{"compound": "Rh2Si", "space_group": "Pnma, #62", "method": "DFT-r2SCAN", "remark": "not checked against measurements", "a-axis ρ₀λ figure of merit in the constant-mean-free-path approximation [×10⁻¹⁶ Ω m²]": 15.5, "resistivity–mean free path product for transport along b, constant-λ approximation [×10⁻¹⁶ Ω m²]": 16.0, "c-axis ρ₀λ figure of merit in the constant-mean-free-path approximation [×10⁻¹⁶ Ω m²]": 11.4, "direction-averaged ρ₀λ product (constant mean free path approximation) [×10⁻¹⁶ Ω m²]": 14.0}
{"compound": "V3Ga2N", "space_group": "P4132, #213", "system": "structure optimized with r2SCAN", "method": "DFT-r2SCAN", "remark": "a lower, magnetic state may exist", "ρ₀λ product (constant mean free path approximation) [×10⁻¹⁶ Ω m²]": 42.9}
{"compound": "Pt5TlP", "space_group": "P4/mmm, #123", "system": "structure optimized with r2SCAN", "method": "r2SCAN + spin-orbit coupling", "a-axis ρ₀λ figure of merit in the constant-mean-free-path approximation [×10⁻¹⁶ Ω m²]": 34.0, "c-axis ρ₀λ figure of merit in the constant-mean-free-path approximation [×10⁻¹⁶ Ω m²]": 21.6, "ρ×λ figure of merit (constant mean free path, from the isotropic average of the conductivity tensor) [×10⁻¹⁶ Ω m²]": 28.5}
{"compound": "Cu2Cd Laves phase", "space_group": "P63/mmc, #194", "system": "structure optimized with r2SCAN", "method": "r2SCAN + spin-orbit coupling", "a-axis ρ₀λ figure of merit in the constant-mean-free-path approximation [×10⁻¹⁶ Ω m²]": 8.97, "c-axis ρ₀λ figure of merit in the constant-mean-free-path approximation [×10⁻¹⁶ Ω m²]": 10.9, "ρ×λ figure of merit (constant mean free path, from the isotropic average of the conductivity tensor) [×10⁻¹⁶ Ω m²]": 9.54}
{"compound": "LuCd2", "space_group": "P6/mmm, #191", "system": "structure optimized with r2SCAN", "method": "r2SCAN + spin-orbit coupling", "remark": "the lattice has imaginary phonons at 295 K in one or more functionals", "a-axis ρ₀λ figure of merit in the constant-mean-free-path approximation [×10⁻¹⁶ Ω m²]": 13.2, "c-axis ρ₀λ figure of merit in the constant-mean-free-path approximation [×10⁻¹⁶ Ω m²]": 7.67, "ρ×λ figure of merit (constant mean free path, from the isotropic average of the conductivity tensor) [×10⁻¹⁶ Ω m²]": 10.6}
{"compound": "CaCu5", "space_group": "P6/mmm, #191", "method": "DFT-PBEsol", "remark": "not checked against measurements", "a-axis ρ₀λ figure of merit in the constant-mean-free-path approximation [×10⁻¹⁶ Ω m²]": 11.6, "c-axis ρ₀λ figure of merit in the constant-mean-free-path approximation [×10⁻¹⁶ Ω m²]": 6.70, "direction-averaged ρ₀λ product (constant mean free path approximation) [×10⁻¹⁶ Ω m²]": 9.31}
{"compound": "LiNi2Si", "space_group": "Fm-3m", "method": "DFT-HSE06", "remark": "not checked against measurements; this method has a lower state, which isn't used", "ρ₀λ product (constant mean free path approximation) [×10⁻¹⁶ Ω m²]": 6.34}
{"compound": "MgAu2Ga", "space_group": "P63/mmc, #194", "system": "structure optimized with r2SCAN", "method": "DFT-PBEsol", "a-axis ρ₀λ figure of merit in the constant-mean-free-path approximation [×10⁻¹⁶ Ω m²]": 11.3, "c-axis ρ₀λ figure of merit in the constant-mean-free-path approximation [×10⁻¹⁶ Ω m²]": 26.7, "ρ×λ figure of merit (constant mean free path, from the isotropic average of the conductivity tensor) [×10⁻¹⁶ Ω m²]": 14.0}